First-principles data

- Hf2TiGa2 (100) surface in P4/mbm, 10.4-Å-thick slab: DFT-r2SCAN calculated band gap Eg 0.00 eV
- SrCa2YSe4 in P2/m, neutral interstitial Sr (Sr_i), 32-atom supercell, referenced to the pure elements: DFT-HSE06 (remark: doubtful: it includes the strain energy of another functional's geometry) formation enthalpy 4.69 eV
- A15 Mo3Ge in Pm-3n, Pt incorporated on the Mo sublattice (Pt_Mo), 1 in every 24 substituted: DFT-HSE06 DOS within ~0.4 eV of EF 0.434 states/eV per atom
- Cu2TlAlSe4 in I-4, Zn incorporated on the Al sublattice (Zn_Al), 1 in every 4 substituted: PET-MAD-S 1.6+D3(BJ) (machine-learned potential) substitutional energy 0.71 eV
- Be2HgZnTe4 in P3m1: DFT-HSE06 unit-cell edge length a 4.208 angstrom, c-axis length 14.10 angstrom, calculated density 6.101 g/cc, ⟨dNN⟩ 2.541 angstrom, minimum nearest-neighbour distance 2.435 angstrom
- La2RhBi4 in P-4m2, Si incorporated on the Bi sublattice (Si_Bi) (site 2 of 3), 1 in every 16 substituted: DFT-r2SCAN substitutional energy 1.44 eV
- ZrTi2Mo in P4/mmm, W substituting for Ti, 1 in 16: AM05 (remark: doubtful: it includes the strain energy of another functional's geometry) substitutional energy 0.09 eV
- Rb2SiH5F (100) surface in I4mm, 8.6-Å-thick slab: HSEsol calculated smallest valence-to-conduction band gap at the same k-point 3.473 eV
- Ca2Nb2O7 in Fd-3m, Ba substituting for Nb, 1 in 8: MS0 (remark: doubtful: it includes the strain energy of another functional's geometry) substitutional energy 6.97 eV
- InAl2N2P in Cm, neutral interstitial P (P_i), 36-atom supercell, referenced to the pure elements: mBEEF (remark: doubtful: it includes the strain energy of another functional's geometry) formation enthalpy 3.71 eV
- MgHfPtZn in F-43m, (110) surface, 6.8 Å film: DFT (LDA) DOS within ~0.2 eV of EF 0.701 states/eV per atom
- Ti3Pt in Pm-3n, Mo substituting for Pt, 1 in 8: r2SCAN+SOC substitutional energy 3.15 eV
- ZnTe (100) surface in P42/mnm, 11.1-Å-thick slab: DFT-HSE06 calculated band gap Eg 2.56 eV; vs experimental value: bulk ZnTe (F-43m): band gap = 2.28 eV (298 K)
- PtSeTe (010) surface in C2/m, 9.9-Å-thick slab: mBEEF calculated band gap Eg 0.00 eV
- Sr2Ti2AsSbOF2 in I4mm, Cl incorporated on the O sublattice (Cl_O), 1 in every 4 substituted: r2SCAN-L DOS within ~0.4 eV of EF 0.412 states/eV per atom
- Ba2IrNiZn6 in R-3m, (11-20) surface, 6.6 Å film: DFT-HSE06 calculated band gap Eg 0.00 eV
- TaWCr2 in Fm-3m, neutral Cr vacancy, 32-atom cell: DFT-HSE06 DOS within ~0.4 eV of EF 0.607 states/eV per atom
- A15 Cr3Si, As incorporated on the Cr sublattice (As_Cr), 1 in every 24 substituted: BEEF-vdW DOS within ~0.4 eV of EF 0.746 states/eV per atom
- GeC in P2/m, neutral O interstitial defect (O_i), 32-atom simulation cell: r2SCAN+D3(BJ) maximum atomic displacement in the host lattice 0.287 angstrom
- W3Mo3Al2 in Pmm2, Si incorporated on the Al sublattice (Si_Al) (site 1 of 2), 1 in every 8 substituted: rev-vdW-DF2 DOS within ~0.4 eV of EF 0.434 states/eV per atom
- MgSc2Br6 in C2/m, sheet, 3 layers: DFT (LDA) work function φ 4.01 eV
- Nb4N5 in I4/m, B incorporated on the N sublattice (B_N) (4-fold site), 1 in every 20 substituted: PBEsol+DMFT largest local d moment surviving at long times in the paramagnet 0.083 μ_B, largest instantaneous d-shell magnetic moment 1.598 μ_B
- Cs3SbTe3 in R3m, Zn incorporated on the Sb sublattice (Zn_Sb), 1 in every 4 substituted: DFT-r2SCAN total magnetization of the cell 1 μ_B, largest local magnetic moment (spin contribution) 0.113 μ_B
- LaGaOSe2 in Pca21, Ge substituting for Ga, 1 in 8: DD-r2SCANH calculated energy gap between occupied and unoccupied states 1.187 eV, total magnetization of the cell 1 μ_B, largest local magnetic moment (spin contribution) 0.178 μ_B
- MgLa2PtO6 (010) surface in P21/c, 8.5-Å-thick slab: DFT-r2SCAN IP 5.34 eV
- C49-TiSi2, Mo incorporated on the Si sublattice (Mo_Si) (12-fold site), 12.5% Mo substitution: DFT-r2SCAN DOS within ~0.4 eV of EF 0.434 states/eV per atom
- TiSn3S3Se5 in Pm, nanosheet, 2L: HSE06+D3 (remark: doubtful) IP 6.65 eV
- Pd5Sn in R32: rMGGAC DOS within ~0.4 eV of EF 0.644 states/eV per atom
- CoAu8 (100) surface in I4/mmm, 8.7-Å-thick slab: DFT-r2SCAN (remark: not the ground state; doubtful: the cells may be in different spin or electronic states, so their differences needn't come from the stated change) DOS within ~0.2 eV of EF 0.332 states/eV per atom, degree of spin polarisation around EF -9.81 %, largest local magnetic moment (spin contribution) 2.084 μ_B
- Y2IrPd3Ga4 in P-4m2, neutral Pd vacancy (V_Pd) (4-fold site), 30-atom supercell, referenced to the pure elements: MACE-MPA-0 (machine-learned potential) formation enthalpy 1.12 eV
- U2Ir2Sn in P4/mbm: PBEsol+SOC (remark: doubtful) DOS within ~0.2 eV of EF 1.925 states/eV per atom, largest local magnetic moment (spin contribution) 0.636 μ_B, maximum magnitude of the site-projected orbital moment 1.060 μ_B
- AgCu2Al in P4mm, neutral Ag vacancy (V_Ag), 32-atom simulation cell: MS-PBEl DOS within ~0.4 eV of EF 0.281 states/eV per atom